Calculated properties

[SevenNet-0+D3(BJ) (machine-learned potential)] Cd₄Hg₂Se₂TeS₃ (space group C2): transverse speed of sound in a polycrystal = 1.282 km/s, elastic Debye temperature = 142.3 K